Calculated properties

- MgTi2O4 (space group Cmcm, No. 63): r2SCAN+rVV10 spin polarisation of the current, negative for the minority spin 0.00 %, root-mean-square Fermi velocity 2.66 10⁵ m/s, lowest plasma frequency of any direction 1.01 eV, resistivity times mean free path 23.1 10⁻¹⁶ Ω m², resistivity times mean free path, along the best axis 14.8 10⁻¹⁶ Ω m², resistivity times mean free path, along the worst axis 97.7 10⁻¹⁶ Ω m²